DFT results

formula, space group, case, functional, remark, surface energy per unit area [J/m²]
orthorhombic Sc3Ni3Ga(114), Cmcm, spin-restricted, r2SCAN, -, 1.56
orthorhombic HfVW(031), Imma, -, r2SCAN, -, 2.88
Ni2Ga, P63/mmc, "(11-22) surface, no spin", r2SCAN, -, 2.02
orthorhombic Ca2NiAlO5(101), Ima2, -, r2SCAN, -, 1.41
monoclinic MnNiSi2(10-1), P2_1, -, r2SCAN, -, 1.65
hexagonal LaNi4Ga(21-31), P-6m2, spin-restricted, r2SCAN, -, 1.65
monoclinic BaAs2(010), Pc, -, r2SCAN, -, 0.53
rhombohedral Li2Ta4O11(11-20), R-3c, -, r2SCAN, -, 1.10
monoclinic Mg2Ge2As3P(210), C2, -, r2SCAN, -, 0.73
Ag2HgTeBr2, Cmc21, (010) surface, r2SCAN, perhaps lowered by a distortion, 0.12
Sr3As4, Fdd2, (100) surface, r2SCAN, perhaps lowered by a distortion, 0.56
Li5Hf3Se8, R-3m, (02-21) surface, r2SCAN+rVV10, -, 0.73
gamma-orthorhombic elemental boron(112), -, -, r2SCAN, -, 2.42
orthorhombic HfCoSi(112), Pnma, -, r2SCAN, -, 2.33
Sc5Se2, C2/c, (201) surface, r2SCAN, -, 1.10
orthorhombic BaCuScS3(130), Cmcm, -, r2SCAN, -, 0.46
monoclinic Y2Ir2Ge(101), C2/c, -, r2SCAN, -, 1.33
Y2Se3, Fddd, (012) surface, r2SCAN+rVV10, -, 0.74
chalcopyrite ZnSnP2, I-42d, (001) surface, r2SCAN+rVV10, may be polar, 1.20
tetragonal Ba3Gd2O7(110), I4/mmm, -, r2SCAN, -, 0.58
Hf2Zn, I4/mmm, (001) surface, r2SCAN, -, 1.77
Hf7SiO16, P1, (01-1) surface, r2SCAN, -, 1.26
rhombohedral LiFeAlH6(2-1-13), R3, spin-restricted, r2SCAN, -, 0.44
NaCaP, P-62m, (11-21) surface, r2SCAN, may be polar, 0.73